Interstitial Co in wurtzite GaN [P63mc] (charge +2, spin 3/2, about C3v symmetry, nucleus: Ga with 4 N at 1.94 to 1.98 Å, 3.82 Å from the atom with the most spin, mean of 3 alike) was studied in r2SCAN on HSE06 geometries, where its quadrupole coupling eQVzz/h of ⁶⁹Ga equals 8.58 MHz and its net spin on the atom (in its Voronoi cell) equals 0.002 electrons.